Simulation summary

PBE run on Zr2O2TeS (space group P21, no. 4) finished: mean separation ⟨d⟩ between sulfur and its 11 closest neighbors = 3.018 Å, mean separation ⟨d⟩ between tellurium and its 11 closest neighbors = 3.108 Å